First-principles data

crystal & case & functional & ΔE$_f$ [eV] \\
\hline
face-centered cubic Li & neutral Li$_{\mathrm{i}}$ center, 36-atom supercell, referenced to the pure elements & DFT-r2SCAN & 0.7 \\